half-Heusler ScNiBi (space group F-43m), (110) surface, 4.4 Å film | PBEsol+DMFT | highest long-lived on-site d-electron moment in the paramagnetic (PM) phase: 0.025 μB | max. instantaneous d moment: 0.954 μB
CdF6Rh (space group No. 148), V_Rh (q = 0), 32-atom host supercell | PBEsol+DMFT | highest long-lived on-site d-electron moment in the paramagnetic (PM) phase: 0.879 μB | max. instantaneous d moment: 1.410 μB
A15 AuNb3, vanadium dopant on a Nb site, V doping level: 4.17% | PBEsol+DMFT | highest long-lived on-site d-electron moment in the paramagnetic (PM) phase: 1.048 μB | max. instantaneous d moment: 2.130 μB
As2GeTe4 (space group No. 166), vanadium dopant on a Te site (3-fold site), substitution level 1/16 | PBEsol+DMFT | highest long-lived on-site d-electron moment in the paramagnetic (PM) phase: 3.289 μB | max. instantaneous d moment: 3.507 μB
Ni2SbSn (space group No. 187), V_Sn (q = 0), 32-atom host supercell | PBEsol+DMFT | highest long-lived on-site d-electron moment in the paramagnetic (PM) phase: 0.072 μB | max. instantaneous d moment: 0.975 μB
BiNiO4 (space group No. 109) | PBEsol+DMFT | highest long-lived on-site d-electron moment in the paramagnetic (PM) phase: 0.831 μB | max. instantaneous d moment: 1.383 μB
alpha-silver gallium oxide (space group No. 166), Mo_Ga, substitution level 1/7 | PBEsol+DMFT | highest long-lived on-site d-electron moment in the paramagnetic (PM) phase: 2.750 μB | max. instantaneous d moment: 2.926 μB
CoMg15 (space group No. 187), Zn_Mg (site 5 of 5), substitution level 1/45 | PBEsol+DMFT | highest long-lived on-site d-electron moment in the paramagnetic (PM) phase: 0.620 μB | max. instantaneous d moment: 1.354 μB
CoPTe (space group No. 31), V_P (q = 0), 24-atom host supercell | PBEsol+DMFT | highest long-lived on-site d-electron moment in the paramagnetic (PM) phase: 0.280 μB | max. instantaneous d moment: 1.358 μB
Cu2Fe2P4Zr3 (space group No. 164), Hf_Zr (next to 6 Cu and 6 P), substitution level 1/9 | PBEsol+DMFT | highest long-lived on-site d-electron moment in the paramagnetic (PM) phase: 0.311 μB | max. instantaneous d moment: 1.742 μB
S5Se3VW3 (space group No. 156), Va_Se (q = 0) (site 1 of 3), 36-atom host supercell | PBEsol+DMFT | highest long-lived on-site d-electron moment in the paramagnetic (PM) phase: 0.540 μB | max. instantaneous d moment: 1.886 μB
InMnScSe3 (space group No. 63) | PBEsol+DMFT (remark: not the ground state) | highest long-lived on-site d-electron moment in the paramagnetic (PM) phase: 4.104 μB | max. instantaneous d moment: 4.185 μB
CoFeSb2Ti2 (space group No. 122), V_Fe (q = 0), 24-atom host supercell | PBEsol+DMFT | highest long-lived on-site d-electron moment in the paramagnetic (PM) phase: 0.932 μB | max. instantaneous d moment: 1.871 μB
AsCrMn (space group No. 129), vanadium dopant on a Mn site, substitution level 1/8 | PBEsol+DMFT | highest long-lived on-site d-electron moment in the paramagnetic (PM) phase: 2.460 μB | max. instantaneous d moment: 2.954 μB
H2MnO7P2 (space group No. 15), Au_Mn, substitution level 1/4 | PBEsol+DMFT | highest long-lived on-site d-electron moment in the paramagnetic (PM) phase: 4.855 μB | max. instantaneous d moment: 4.869 μB
F8Ni2SrZn (space group No. 65) | PBEsol+DMFT | highest long-lived on-site d-electron moment in the paramagnetic (PM) phase: 1.940 μB | max. instantaneous d moment: 1.955 μB
FeNi5Pd2 (space group No. 55) | PBEsol+DMFT | highest long-lived on-site d-electron moment in the paramagnetic (PM) phase: 2.769 μB | max. instantaneous d moment: 2.922 μB
NbSiY (space group No. 139) | PBEsol+DMFT | highest long-lived on-site d-electron moment in the paramagnetic (PM) phase: 0.126 μB | max. instantaneous d moment: 1.731 μB | m*/m_band: 1.041
DyGe2Ni2 (space group No. 139) | PBEsol+DMFT | highest long-lived on-site d-electron moment in the paramagnetic (PM) phase: 0.078 μB | max. instantaneous d moment: 0.988 μB | m*/m_band: 1.216
CoFe5Si2 (space group No. 115) | PBEsol+DMFT | highest long-lived on-site d-electron moment in the paramagnetic (PM) phase: 2.392 μB | max. instantaneous d moment: 2.643 μB
W3MoCr2 (space group P4/mmm) | PBEsol+DMFT | highest long-lived on-site d-electron moment in the paramagnetic (PM) phase: 0.142 μB | max. instantaneous d moment: 1.825 μB | m*/m_band: 1.123
AuCrSe4 (space group No. 10), Nb_Cr, substitution level 1/4 | PBEsol+DMFT | highest long-lived on-site d-electron moment in the paramagnetic (PM) phase: 3.244 μB | max. instantaneous d moment: 3.462 μB
AlCCrHf (space group No. 187) | PBEsol+DMFT | highest long-lived on-site d-electron moment in the paramagnetic (PM) phase: 1.013 μB | max. instantaneous d moment: 2.196 μB
FePt2Ni (space group P4/mmm) | PBEsol+DMFT | highest long-lived on-site d-electron moment in the paramagnetic (PM) phase: 2.819 μB | max. instantaneous d moment: 2.982 μB
Cl6LiTiTl2, (10-10)-oriented film, ≈12-Å-thick layer with the outermost Cl substituted by I, indices in the ordered crystal's lattice basis | PBEsol+DMFT | highest long-lived on-site d-electron moment in the paramagnetic (PM) phase: 1.000 μB | max. instantaneous d moment: 1.421 μB
TiW2Al5 (space group P4/mmm), neutral Ti vacancy, 32-atom cell | PBEsol+DMFT | highest long-lived on-site d-electron moment in the paramagnetic (PM) phase: 0.188 μB | max. instantaneous d moment: 1.582 μB
Au2Co3Ta2(0001) surface (space group No. 166), slab thickness = 13.3 Å | PBEsol+DMFT | highest long-lived on-site d-electron moment in the paramagnetic (PM) phase: 0.560 μB | max. instantaneous d moment: 1.517 μB | m*/m_band: 1.434
Cr2FeSe4(010) surface (space group No. 12), slab thickness = 3.6 Å | PBEsol+DMFT | highest long-lived on-site d-electron moment in the paramagnetic (PM) phase: 3.154 μB | max. instantaneous d moment: 3.479 μB
AgAuPd2V2 (space group No. 5) | PBEsol+DMFT | highest long-lived on-site d-electron moment in the paramagnetic (PM) phase: 1.065 μB | max. instantaneous d moment: 2.293 μB | m*/m_band: 1.837
HfTi5Zr2O2 (space group I4/mmm) | PBEsol+DMFT | highest long-lived on-site d-electron moment in the paramagnetic (PM) phase: 0.170 μB | max. instantaneous d moment: 1.623 μB | m*/m_band: 1.172
VTe2 (space group P-6m2), Sb substituting for Te (site 1 of 4), 12.5% Sb | PBEsol+DMFT | highest long-lived on-site d-electron moment in the paramagnetic (PM) phase: 1.284 μB | max. instantaneous d moment: 2.251 μB
Mn2Ga2Sn, (0001) film, about 15 Å thick (on the ordered crystal's own axes) | PBEsol+DMFT | highest long-lived on-site d-electron moment in the paramagnetic (PM) phase: 2.818 μB | max. instantaneous d moment: 3.141 μB